{"compound": "cubic BN", "system": "antisite B on the N sublattice (B_N), charge +3, spin 1/2, about C1 symmetry, nucleus: B with 3 N at 1.48 to 1.60 Å and 1 B at 1.67 Å, 1.67 Å from the atom with the most spin", "method": "r2SCAN on HSE06 geometries", "remark": "this charge is never the stable one; the sign means little, as η is near 1", "boron-11 quadrupole coupling constant (QCC) [MHz]": 1.74}
{"compound": "3C-SiC", "space_group": "F-43m", "system": "B on C's site next to N on C's site, 3C polytype, charge +1, spin 1/2, about Cs symmetry, nucleus: B with 4 Si at 1.91 to 1.98 Å, part of the defect and with the most spin", "method": "r2SCAN on HSE06 geometries", "boron-11 quadrupole coupling constant (QCC) [MHz]": 1.68, "N↑ − N↓ in the atom's Voronoi cell [electrons]": 0.285}
{"compound": "sinoite (N2OSi2)", "system": "complex of a P atom occupying a Si lattice site and a B atom occupying a Si lattice site (P_Si–B_Si), charge -1, spin 1/2, about C1 symmetry, nucleus: B with 1 O at 1.47 Å and 3 N at 1.57 to 1.59 Å, part of the defect, 3.03 Å from the atom with the most spin", "method": "HSE06 hybrid DFT", "remark": "this charge is never the stable one", "boron-11 quadrupole coupling constant (QCC) [MHz]": -0.25, "η": 0.84, "N↑ − N↓ in the atom's Voronoi cell [electrons]": 0.056, "s-orbital spin population in the atom's PAW sphere [electrons]": 0.014, "local p-channel spin population (PAW-sphere projection) [electrons]": 0.038}